First-principles data

According to r2SCAN, molybdenum in an interstitial position (Mo_{i}) in Si (at the energy minimum of the migration path) (remark: this method missed its lab check) has an isotropic elastic dipole in charge state 0 (positive for lattice expansion) of 1.7 eV.